Q: What does SevenNet-l3i5 (machine-learned potential) give for Sn2Ge3Se2Te2S in Cm, monoclinic (remark: doubtful: the cell and its end members may not have kept one structure)?
A: The mixing energy relative to Sn2Ge3Se2Te3 and Sn2Ge3Se2S3 in the Cm structure is 5.965 meV per atom.